CuNbO3 (space group C2/m), nitrogen on the oxygen site, Wyckoff 4i, x = 0.13, y = 0, z = 0.44, growth conditions giving the defect its lowest formation energy; r²SCAN with HSE06 band edges (remark: further charges may be stable); defect formation energy E^f for a mid-gap Fermi level: 3.06 eV
Al2S4Sr (space group Cccm), (011) surface plane, terminated by 2 S over Al; r²SCAN; position of filled surface states above the valence band edge: 0.18 eV; isotropic surface stress f (tensile positive): 0.9 N/m